When glassy Hf₀.₇₅Zr₀.₁₉Si₀.₀₆O₀.₈₇₈N₀.₇₄₈ is calculated with r2SCAN+rVV10 (remark: a learned potential made the glass), the density is 8.855 g/cm³, the Young's modulus is 154 GPa, the mean coordination of the cations is 5.89, the mean bond length is 2.125 Å and the formation energy is -2.70 eV/atom.
We ran r2SCAN with HSE06's shift on glassy (Ga₂O₃)₀.₂₇₄(MgO)₀.₂₈(ZnO)₀.₂₈(SnO₂)₀.₁₆₆ (remark: a learned potential made the glass) and found that its refractive index at 633 nm is 1.898.
We ran r2SCAN with HSE06's shift on glassy (SnO₂)₀.₇₅(Al₂O₃)₀.₂₁₉(In₂O₃)₀.₀₃₁ (remark: a learned potential made the glass) and found that its calculated Tauc gap is 2.77 eV and its refractive index at 633 nm is 1.961.
When amorphous B63Si20Mg17 oxide is calculated with r2SCAN+rVV10 (remark: a learned potential made the glass), the density is 2.164 g/cm³, the Young's modulus is 46.0 GPa, the mean coordination of the cations is 3.58, the mean bond length is 1.580 Å and the formation energy is -2.68 eV/atom.
We ran r2SCAN+rVV10 on glassy (ZnO)₀.₇₄(GeO₂)₀.₂₆ (remark: a learned potential made the glass) and found that its density is 5.169 g/cm³, its Young's modulus is 84.9 GPa, its mean coordination of the cations is 4.23, its mean bond length is 1.932 Å and its formation energy is -1.63 eV/atom.
When amorphous Ti51La29Ge20 oxide is calculated with DFT (r2SCAN) (remark: a learned potential made the glass), the static dielectric constant is 20.6.
When glassy (Al₂O₃)₀.₆₃₉(HfO₂)₀.₁₉₇(SrO)₀.₁₆₄ is calculated with r2SCAN with HSE06's shift (remark: a learned potential made the glass), the calculated Tauc gap is 5.84 eV and the refractive index at 633 nm is 1.723.
When glassy Sb₃₅Te₂₆Se₃₉ (at.%) is calculated with r2SCAN+rVV10 (remark: a learned potential made the glass), the density is 5.490 g/cm³, the Young's modulus is 20.7 GPa, the mean bond length is 2.734 Å and the formation energy is -0.106 eV/atom.
When glassy (ZnO)₀.₅₇(SnO₂)₀.₂₅(WO₃)₀.₁₈ is calculated with r2SCAN with HSE06's shift (remark: a learned potential made the glass), the calculated Tauc gap is 3.32 eV and the refractive index at 633 nm is 2.017.
We ran r2SCAN+rVV10 on glassy Hf₀.₅₈La₀.₂₈Si₀.₀₈Ba₀.₀₆O₁.₄₄₇N₀.₂₃₆ (remark: a learned potential made the glass) and found that its density is 7.727 g/cm³, its Young's modulus is 107 GPa, its mean coordination of the cations is 6.19, its mean bond length is 2.261 Å and its formation energy is -3.36 eV/atom.
We ran DFT (r2SCAN) on glassy P₁₂Se₈₈ (at.%) (remark: a learned potential made the glass) and found that its static dielectric constant is 8.64.
We ran r2SCAN with HSE06's shift on glassy (ZnO)₀.₆₀₅(Ga₂O₃)₀.₂₃₅(SnO₂)₀.₁₆ (remark: a learned potential made the glass) and found that its refractive index at 633 nm is 1.982.
We ran DFT (r2SCAN) on glassy (La₂O₃)₀.₄₄(Ta₂O₅)₀.₃₁(Al₂O₃)₀.₂₅ (remark: a learned potential made the glass) and found that its static dielectric constant is 19.1.
When glassy (Ta₂O₅)₀.₅₇₅(SiO₂)₀.₄₂₅ is calculated with DFT (r2SCAN) (remark: a learned potential made the glass), the static dielectric constant is 12.0.
We ran r2SCAN+rVV10 on amorphous In59Ga41 oxide (remark: a learned potential made the glass) and found that its density is 6.307 g/cm³, its Young's modulus is 115 GPa, its mean coordination of the cations is 5.28, its mean bond length is 2.065 Å and its formation energy is -1.88 eV/atom.
When glassy (ZrO₂)₀.₅₀₉(La₂O₃)₀.₁₈(SiO₂)₀.₂₄₈(Al₂O₃)₀.₀₆₂ is calculated with r2SCAN+rVV10 (remark: a learned potential made the glass), the density is 4.976 g/cm³, the Young's modulus is 101 GPa, the mean coordination of the cations is 5.92, the mean bond length is 2.175 Å and the formation energy is -3.54 eV/atom.